{"compound": "amorphous Ta2O5 with 4.7 OH per nm²", "system": "Ta atom (in Cl3Ta; bonded to 3 Cl, and to 3 O of the surface) of the adsorbed product of the step O-H* + O-TaCl4* → (O)2TaCl3* + HCl (earlier: TaCl5 binds at O-H and loses Cl as HCl), coverage 0.79 per nm²", "method": "HSE06 ΔSCF on r2SCAN+rVV10 geometries", "remark": "not checked against measurements; one small patch, and a learned potential made the glass; the surface is metastable, as it has a lower form; the product may have lower forms; less sure for a transition metal in a compound", "ΔE_B(Ta 4f7/2) relative to Ta bound to 5 Cl in TaCl5(g) [eV]": -3.15}
{"compound": "GaAs", "space_group": "F-43m", "system": "Sn on Ga's site at the Ga core of the 90° Shockley partial, Burgers vector 1/6⟨112⟩, line along ⟨110⟩, glide plane (111), core structure: glide set, with the double-period reconstruction, one defect per 16.0 Å of line", "method": "r2SCAN", "remark": "this method missed its lab check in Si; includes the potential of a charged line, which depends on the cell", "binding energy to the dislocation (positive = attractive) at a Fermi level 0.21 eV above the VBM [eV]": 0.79, "binding energy to the dislocation (positive = attractive) at a Fermi level 0.82 eV above the VBM [eV]": 0.79}
{"compound": "C-substituted cubic BN (F-43m) ([C] = 5.3×10²¹ cm⁻³, 6.25% of N sites)", "system": "periodic neutral impurities, r2SCAN lattice of the undoped host, spin-orbit coupling neglected", "method": "r2SCAN", "remark": "the same calculation in HSE06 missed its lab check; the mass is rough, as the band is strongly mixed", "hole conductivity effective mass [m₀]": 0.786, "Drude plasma frequency [eV]": 3.05}
{"compound": "amorphous In-Zn oxide (In:Zn = 2:1)", "system": "Zn atom (bonded to 4 O; 3.24 Å from the defect) at an O vacancy holding two H (charge 0; as two H on metals; the missing O was bonded to 2 In and 2 Zn; nearest metals Zn at 2.1 Å, In at 2.3 Å, In at 2.5 Å, In at 3.0 Å and Zn at 3.3 Å)", "method": "HSE06 on r2SCAN geometries", "remark": "such values missed their lab check; a learned potential made the glass; includes a lasting rearrangement of the glass; the sign means little, as η is near 1", "C_Q(⁶⁷Zn) [MHz]": 9.3}
{"compound": "amorphous indium magnesium zinc oxide (In:Mg:Zn = 3:1:2 in atomic ratio) with interstitial hydrogen", "system": "mean value over the sites", "method": "HISS", "remark": "a learned potential made the glass; not checked against measurements; in r2SCAN it would probably ionise first at some sites", "lowest single-jump barrier, M–H → M′–H, charge -1 [eV]": 0.78}
{"compound": "a-Y2Si2O7", "system": "one H2O molecule", "method": "transition-state theory on r2SCAN on r2SCAN+rVV10 geometries", "remark": "not checked against measurements; a learned potential made the glass; may hold only below about 10^-6 Pa; for the intact gas, which may also react with the glass; uncertain by an order of magnitude or more; a real film may be far more permeable; in some cells the gas reacts beyond the saddle, or a lower path may be missing, or what the saddle joins is unconfirmed, or the barrier is only a lower bound for its path, or one of the path's saddles is unconfirmed, so the barrier may be too low, or the top is approximate, as no saddle converged", "base-10 logarithm of the dilute-gas permeability P in mol/(m s Pa) at 25 °C, median across 5 cells": -42.4}
{"compound": "clean W(110) surface", "system": "band of the rock of CH3 bonded to C (4 modes per cell) at the reacting site after the step Ru(dmbd)(CO)3 → Ru(dmbd)(CO)2* + CO* (dmbd = 2,3-dimethylbutadiene), 1.1 nm² surface cell", "method": "rev-vdW-DF2", "remark": "not checked against measurements; the product may have lower forms", "per-cell infrared absorption intensity for light polarized normal to the surface [km/mol]": 13}
{"compound": "zinc blende SiC", "system": "substitutional Ni impurity at the Si site, 3C polytype, charge 0, spin 1, about Cs symmetry, nucleus: Ni with 4 C at 1.95 to 1.96 Å, part of the defect and with the most spin", "method": "DD-PBE0 on HSE06 geometries", "remark": "not checked against measurements", "nuclear quadrupole coupling constant e²qQ/h of ⁶¹Ni [MHz]": 40.9}
{"compound": "Ru(0001)-(2×2)-O (hcp hollow, 1/4 ML)", "system": "band of the antisymmetric deformation of CH3 bonded to C (2 modes per cell) at the reacting site after the step Pt(MeCp)Me3 → Pt(MeCp)Me2* + Me*, 1.0 nm² surface cell", "method": "PBEsol", "remark": "not checked against measurements; the product may have lower forms", "per-cell infrared absorption intensity for light polarized normal to the surface [km/mol]": 12}
{"compound": "anosovite-type Ta3N5", "system": "substitutional Er impurity at the Ta site, 4c Wyckoff site, 6 N neighbors at an average of 2.08 Å, chemical potentials referenced to the elemental phases (Δμ_i = 0)", "method": "rev-vdW-DF2 with HSE06 band edges", "remark": "a lower state may be missing; the guest's 4f shell is frozen; not checked against measurements", "E_form (E_F at midgap) [eV]": 0.88, "defect charge state q (E_F at midgap) [e]": -2}
{"compound": "bare AlN(10-10)", "system": "N atom (in C6H16NSi; bonded to 2 C and Si, and to Al of the surface) of reacted SiH3(NiPr2) (split into C6H16NSi (on Al and N) and H (on Al)), coverage 1.08 per nm²", "method": "HSE06 ΔSCF on r2SCAN+rVV10 geometries", "remark": "not checked against measurements; other products may be lower", "N 1s CLS (reference: N bonded to 2 C and Si in SiH3(NiPr2) gas) [eV]": 1.00}
{"compound": "HfO2/SiO2 on Si0.75Ge0.25(001) strained to Si", "system": "Si atom (bonded to 1 O at 1.68 Å, 1 N at 1.70 Å, 1 Si at 2.31 Å and 1 Ge at 2.33 Å; bonded to the added N; 0.7 Å into the Si0.75Ge0.25 from the Si0.75Ge0.25/SiO2 interface at the channel's upper face) at a Si dangling bond (backed by one Ge, one O and one Si) with added NH2 (charge 0; 0.3 Å into the amorphous SiO2 from the Si0.75Ge0.25/SiO2 interface at the channel's upper face) in a stack", "method": "r2SCAN ΔSCF on HSE06 geometries", "remark": "atoms' shifts narrowly missed their lab check; one small model of the interface; the alloy is an ordered stand-in; the frozen core made Si's shifts 12% too large in test molecules", "Si 2p core-level shift relative to the mean binding energy inside defect-free Si0.75Ge0.25 [eV]": 1.15}
{"compound": "polar orthorhombic (Pca21) HfO2 with Ca on 3.12% of the cation sites and Mo on 3.12% of the cation sites", "system": "stress-free, one quasi-random Hf30CaMoO64 cell", "method": "PBEsol", "one third of the trace of the static dielectric tensor at fixed strain": 23.7, "ε_11^S (static, a = long axis)": 21.2, "constant-strain static dielectric constant, b-axis component": 25.8, "low-frequency dielectric constant along [001], the polar axis, at constant strain": 24.0}
{"compound": "a-InGaO (In:Ga = 1:1)", "system": "O atom (bonded to 1 In and 2 Ga; 3.70 Å from the defect) at an O vacancy with one H 2.6 Å away (charge -1; as H on metal; the missing O was bonded to 2 In and 1 Ga; the metals nearest to the vacant site are Ga at 1.6 Å, In at 1.9 Å, In at 2.0 Å, Ga at 3.6 Å and In at 3.7 Å)", "method": "LAK on r2SCAN geometries", "remark": "such values missed their lab check; a learned potential made the glass; metals trap two of the electrons, and in HSE06 such forms are almost never as stable as charge +1", "C_Q(¹⁷O) [MHz]": 6.46}
{"compound": "V_N near the SiO2/GaN(1-100) interface", "system": "1.7 Å into the GaN from interface 1, at a site bonded to 4 Ga, Fermi level at the VBM of GaN, against N2 molecules", "method": "r2SCAN", "remark": "one site in one model; the defect moves or rebonds away from this site; its rebonding leaves an atom further out short of a bond; not checked against measurements", "E_f (q = +2) [eV]": 0.57}
{"compound": "a-In–Ga–Zn–O with cation ratio In:Ga:Zn = 3:2:1", "system": "In atom (bonded to 6 O at 2.09 to 2.44 Å), quenched, defect-free, sample ID 4", "method": "HSE06 on r2SCAN geometries", "remark": "such values missed their lab check, which had only other elements; a learned potential made the glass", "nuclear quadrupole interaction constant C_Q(¹¹⁵In) [MHz]": -192}
{"compound": "hexagonal GaN", "system": "substitutional Sc impurity at the Ga site complexed with a native N interstitial, charge -1, atom: Sc with 5 N at 1.99 to 2.12 Å, part of the defect", "method": "r2SCAN ΔSCF", "remark": "such values missed their lab check, which had only other elements", "Sc 2p BE shift referenced to the scandium-on-gallium defect with charge 0 [eV]": -1.27, "Sc 2p BE shift due to initial-state effects, relative to the Sc-on-Ga defect at q = 0 [eV]": -1.21, "core-hole screening contribution to the Sc 2p binding-energy shift with respect to substitutional Sc_Ga with charge 0 [eV]": -0.06}
{"compound": "SnF4(001)", "system": "reaction Sn(SCH3)* + F* + CH3SH(g) → Sn(SCH3)2* + HF(g) at a top Sn atom (originally bonded to 6 F), 1.65 nm² supercell", "method": "ωB97M-V//r2SCAN+rVV10", "remark": "not checked against measurements; a state may be metastable", "reaction energy for uptake of the ligand [eV]": 0.33}
{"compound": "p(2×2)-reconstructed Si(100) (initially bare, buckled dimers) after an uptake of 13.5 F atoms nm⁻²", "system": "one impact of a neutral 15 eV Ar atom, normal incidence, b(F) = 0.72 Å and b(Si) = 1.81 Å, with F 1.0 Å above and Si 0.2 Å below the top, T_s = 0 K, taken at maximum projectile force", "method": "r2SCAN+rVV10 on r2SCAN geometries", "remark": "not checked against measurements; one trajectory, not a mean", "potential energy referenced to the undisturbed surface and a distant projectile [eV]": 5.58}
{"compound": "gaseous Ga(CF3)2", "system": "name: bis(trifluoromethyl)gallium", "method": "binary-encounter-Bethe (BEB) theory on G0W0 levels//ωB97X-D3(BJ)", "remark": "not checked against measurements", "k_iz (Maxwellian, T_e = 2 eV) [m³/s]": 1.3e-16, "k_iz (Maxwellian, T_e = 3 eV) [m³/s]": 1.1e-15, "k_iz (Maxwellian, T_e = 5 eV) [m³/s]": 8.9e-15, "k_iz (Maxwellian, T_e = 10 eV) [m³/s]": 5.9e-14}
{"compound": "monoclinic (P21/c) HfO2 with La on 12.5% and Si on 6.25% of cation sites and compensating vacancies on 3.12% of O sites", "system": "zero stress, one Hf26La4Si2O62 special quasirandom structure (SQS)", "method": "HSE06", "remark": "not checked against measurements; the monoclinic phase is strongly distorted; a more distorted form of the stress-free monoclinic phase is lower", "computed band gap (counting any defect levels) [eV]": 5.47}
{"compound": "YAl3N4", "space_group": "Cm", "system": "Sr on Y's site, an ordered alloy", "method": "DD-RSH-CAM", "remark": "this method missed its lab check on levels", "emission FWHM at 300 K for electron capture in charge state 0 [eV]": 0.62}
{"compound": "α-cristobalite SiO2(101) with 4.9 single silanols per nm²", "system": "band of the rock of CH3 bonded to Si (the highest in wavenumber of 3 such; 3 modes per cell) at the reacting site before the step O-SiMe3* + BCl3 → O-BCl2* + SiMe3Cl (earlier: SiMe3(NMe2) binds at O-H and loses NMe2 as HNMe2), 1.6 nm² cell", "method": "r2SCAN+rVV10", "remark": "such values missed their lab check in r2SCAN+rVV10", "harmonic wave number of the lowest-energy mode in the band [cm⁻¹]": 852, "ω_harm (highest mode of the band) [cm⁻¹]": 874, "vibrational wavenumber (harmonic, probing field normal to the surface) [cm⁻¹]": 874, "IR frequency in the harmonic approximation, with the E-field along the surface [cm⁻¹]": 856}
{"compound": "monoclinic HfO2", "space_group": "P21/c", "system": "F on O's site next to In on Hf's site, charge +1, spin 1/2, on the O site with 3 Hf at a mean 2.08 Å, about C1 symmetry, nucleus: Hf with 7 O at 2.04 to 2.26 Å, 2.26 Å from the atom with the most spin", "method": "DD-PBE0 on HSE06 geometries", "∫(ρ↑ − ρ↓) dV over the atom's Voronoi cell [electrons]": -0.011}